Calculations on the (102) facet of LiPrGe2 (space group #62) (outermost layer Pr, subsurface Pr and Li) with r2SCAN yield a work function of 2.5 eV.

With r2SCAN, we obtain for the (010) facet of YNiIn2 (space group #63) (outermost layer Y, subsurface 2 In) a work function of 3.2 eV.

Calculations on the (123) facet of Y3Pt2Ga9 (space group #71) (outermost layer 2 Ga, subsurface Ga) with r2SCAN yield a work function of 4.2 eV.

Calculations on the (10-11) facet of TlAgO2 (space group #166) (outermost layer a half-occupied layer of Ag, subsurface O) with r2SCAN yield a work function of 6.5 eV.

Calculations on the (111) surface of Mg6Pd (space group Cmcm) (ending in Mg over Mg and Mg) with r2SCAN yield a work function of 3.8 eV.

With r2SCAN+rVV10, we obtain for the (010) facet of Nb3WSe2S6 (space group #44) (outermost layer 2 S, subsurface NbW) a work function of 6.2 eV.

Calculations on the (111) facet of C15 LaMg2 (outermost layer a half-occupied layer of La, subsurface 3 Mg) with r2SCAN yield a work function of 3.0 eV.

Calculations on the (101) facet of Co2Pt3 (space group #139) (outermost layer Co, subsurface Pt) with r2SCAN yield a work function of 4.7 eV.

With r2SCAN, we obtain for the (100) facet of Sc2Rh5AlB2 (space group #127) (outermost layer Sc, subsurface Rh) a work function of 4.2 eV.

Calculations on the (101) facet of Y3AlC3 (space group #51) (outermost layer Y, subsurface Al) with r2SCAN+rVV10 yield a work function of 3.5 eV.

Calculations on the (100) facet of half-Heusler MnRhSb (outermost layer a half-occupied layer of Rh, subsurface MnSb) with r2SCAN yield a work function of 4.2 eV.

Calculations on the (001) facet of Rb4P21I (space group #63) (outermost layer a half-occupied layer of Rb, subsurface 2 P) with r2SCAN+rVV10 yield a work function of 4.3 eV.